DFT results

crystal, symmetry, case, theory, remark, surface energy per unit area [J m⁻²]
Sc₄BS₃, R3̄m, (011̄8) facet, LDA, -, 0.97
Y2SiP, Cmcm, (111) surface, r²SCAN, -, 0.94
Ba(O₂)₂, C2/c, (021) facet, r²SCAN, -, 0.29
ScNi4P3, P4/mmm, "(113) surface, no spin", r²SCAN, -, 1.34
CsPaO₃, Pm3̄m, (310) facet, r²SCAN, -, 0.80
Mg₃NiRh₂, Cmmm, "(131) facet, no spin", PBEsol, -, 1.66
Ag₂InGaSe₄, I4̄, (102) facet, r²SCAN, -, 0.39
Ta₁₂MoO₃₃, C2, (110) facet, r²SCAN, -, 1.06
Sr2Sn3O8, C2/m, (31-1) surface, r²SCAN, -, 0.89
NaGaO2, Pna21, (100) surface, r²SCAN, -, 1.10
BiSbTe₃, P2₁/m, (001) facet, r²SCAN+rVV10, -, 0.16
Zn₂SiO₄ phase III, -, (011) facet, r²SCAN+rVV10, -, 1.03
Ag₂S₃, Fdd2, (131) facet, r²SCAN+rVV10, -, 0.39
alpha-CuVO₃, -, (101̄1) facet, r²SCAN, -, 0.49
CdSbSe₂Cl, C2/m, (001) facet, r²SCAN+rVV10, -, 0.29
Mg₂NiIn₈, P4/mmm, "(113) facet, no spin", r²SCAN, -, 0.47
Ti₂SnN, P6₃/mmc, (101̄2) facet, r²SCAN, -, 1.42
CaCo₂O₄, Pnma, "(302) facet, no spin", r²SCAN+U, -, 2.23
Sr₄Cd₃Si₅, P6̄m2, (112̄8) facet, r²SCAN, -, 0.76
Hf₂NbIn, Cmcm, (001) facet, r²SCAN+rVV10, -, 2.09
K₃AlO₃, C2/m, (111̄) facet, r²SCAN, -, 0.39
Pd3Bi2S2, I213, (310) surface, r²SCAN, -, 0.66
Ge2TeS2, Cc, (110) surface, r²SCAN+rVV10, may be polar, 0.27
MnZn₈, I4/mmm, (301) facet, r²SCAN, -, 0.72
Ti5Ru, C2/m, (011) surface, r²SCAN, -, 2.19
Cu2ZnGeTe4, I-42m, (111) surface, r²SCAN, -, 0.41
Mg₄Au₂In₅, P2/m, (201̄) facet, r²SCAN, -, 0.63
pyrochlore Gd₂Sn₂O₇, -, (211) facet, r²SCAN, may be polar, 1.91
CdAl₄P₄Se, R3m, (0001) facet, r²SCAN, may be polar, 1.01
Sc5Se5S, C2/m, (101) surface, r²SCAN, -, 0.54
LiCrP₂O₇, C2, (111̄) facet, r²SCAN+U, may be polar, 1.28
Fe3Co7, C2/m, (31-2) surface, r²SCAN, -, 2.52